| Crystal | Symmetry | Case | Theory | Result | lab value |
|---|---|---|---|---|---|
| Zr₂InN MAX phase | - | -1.6% (0001) biaxial strain | HISS | electronic DOS in a window of about ±0.2 eV centered on the Fermi energy 0.329 states/eV per atom; strain energy Es 8.150 meV/atom; mean in-plane stress σ∥ (positive = tensile) -4.541 GPa | - |
| Ni₂AgS₄ | No. 10 | -2.4% (001) biaxial strain | rMS-RPBEl | electronic DOS in a window of about ±0.4 eV centered on the Fermi energy 0.343 states/eV per atom | - |
| ε-Ag₃Sn | - | sheared by +3% between the [010] and [001] axes | PBEsol | theoretical band gap Eg 0.00 eV | unstrained Ag3Sn (Pmmn): band gap 0 eV (a metal, no gap) |
| Cu₂Al₄AsPSe₄ | No. 21 | - | PBEsol | mean atomic volume 21.4 Å³/atom | - |